Simulation summary

formula & functional & remark & ΔG of adsorption at 200 °C and a pressure of 10 Pa, harmonic adsorbate model [eV] & ΔG of adsorption at 300 °C and a pressure of 10 Pa, harmonic adsorbate model [eV] & ΔG of adsorption at 400 °C and a pressure of 10 Pa, harmonic adsorbate model [eV] \\
\hline
Ru(0001) with adsorbed cyclo-CH(CH$_{2}$CH$_{3}$)CH$_{2}$CH$_{2}$CH$_{2}$CH$_{2}$ & rev-vdW-DF2 & this method missed its lab check on binding energies & 0.36 & 0.62 & 0.88 \\
adsorbed Br atom on Mo(321) & r2SCAN+rVV10//rev-vdW-DF2 & the same calculation in rev-vdW-DF2 missed its lab check on binding energies & -3.47 & -3.27 & -3.06 \\